First-principles data

Crystal	Space group	Method	Magnetic moment [μB per atom]
CdIn4P4S	R3m, No. 160	r²SCAN+rVV10	0.0
Mn3Pd6Bi	C2/m, No. 12	r²SCAN	0.0